First-principles data

Within GGA-PBEsol, Al3As6Ga2In (P3m1, #156) (remark: doubtful) is found to have a lattice thermal conductivity along the c axis at 300 K of 11.28 W/(m K).

In2PN (P-4m2) was studied in GGA-PBEsol (remark: doubtful: two programs disagree under PBEsol; metallic, and in good metals electrons carry most of the heat; the lattice part leaves out scattering by electrons, so may be too high), where its lattice thermal conductivity along the c axis at 300 K equals 23.78 W/(m K).

Within GGA-PBEsol, Cu2HgSnS4 (I-42m) (remark: doubtful) is found to have a lattice thermal conductivity along the c axis at 300 K of 1.972 W/(m K).

Ca3BSbO3 (P63/mmc) was studied in r²SCAN (remark: doubtful), where its lattice thermal conductivity along the c axis at 300 K equals 3.227 W/(m K).